Q: What does r2SCAN+rVV10 give for a surface O atom (bonded to Si, and to Ge of the adsorbate; 0.3 Å below the adsorbate-free surface's top heavy atom; one of 2 alike) beside the adsorbed product of the step O-H* + O-GeI3* → (O)2GeI2* + HI (earlier: GeI4 binds at O-H and loses I as HI) on amorphous SiO2 with 4.1 OH per nm² (coverage 0.69 per nm²) (remark: one small patch, and a learned potential made the glass; the surface is metastable, as it has a lower form; the product may have lower forms)?
A: The O-Si bond distance is 1.63 angstrom and the O(surface)-Ge(adsorbate) bond distance is 1.76 angstrom.

Q: What does r2SCAN+rVV10 give for a surface O atom (bonded to Si, and to Ti of the adsorbate; level with the adsorbate-free surface's top heavy atom) beside the adsorbed product of the step O-H* + TiCl4 → O-TiCl3* + HCl on (100) surface of Si₀.₅Ge₀.₅ with each dimer capped by OH at silicon and H at germanium, the groups alternating sides along the row (adsorption density 0.82 nm⁻²) (remark: one random arrangement of the alloy; the product may have lower forms)?
A: The O-Si bond distance is 1.67 angstrom and the O(surface)-Ti(adsorbate) bond distance is 1.74 angstrom.